Computed values

Task: estimate the DFT (r2SCAN) result for La3O5 (P63/mcm).
Answer: mass density 6.90 g cm⁻³, energy relative to competing phases 149 meV atom⁻¹ and cohesion energy 6.58 eV/atom

Task: estimate the r²SCAN+rVV10 result for La2Te4V (C2/m).
Answer: mass density 6.57 g cm⁻³, energy relative to competing phases 34 meV atom⁻¹, cohesion energy 4.84 eV/atom and electronic density of states at the Fermi level N(EF) 0.12 per eV per atom

Q: What does r²SCAN+U give for BiCu3F11Fr2 (Cm)?
A: The mass density is 6.05 g cm⁻³ and the energy relative to competing phases is 24 meV atom⁻¹.

Task: estimate the r²SCAN+U result for Cs23O35Ti12 (P1).
Answer: mass density 4.22 g cm⁻³ and energy relative to competing phases 28 meV atom⁻¹

Task: estimate the r²SCAN+rVV10 result for AlCrGeSe5 (P-1).
Answer: mass density 4.81 g cm⁻³, energy relative to competing phases 147 meV atom⁻¹ and cohesion energy 3.68 eV/atom

Task: estimate the DFT (r2SCAN) result for Ge3W4 (P4/nmm).
Answer: mass density 14.75 g cm⁻³, energy relative to competing phases 120 meV atom⁻¹, cohesion energy 6.10 eV/atom and electronic density of states at the Fermi level N(EF) 0.31 per eV per atom

Q: What does optB86b-vdW give for Bi2Ge3Te6 (R3m)?
A: The mass density is 6.93 g cm⁻³, the energy relative to competing phases is 31 meV atom⁻¹ and the electronic density of states at the Fermi level N(EF) is 0.13 per eV per atom.
In experiments on it, the density is 7.15 g/cm³ (directly measured density).

Q: What does DFT (r2SCAN) give for CrN2Ta (R-3m)?
A: The mass density is 11.04 g cm⁻³, the energy relative to competing phases is 237 meV atom⁻¹, the cohesion energy is 6.13 eV/atom and the electronic density of states at the Fermi level N(EF) is 0.39 per eV per atom.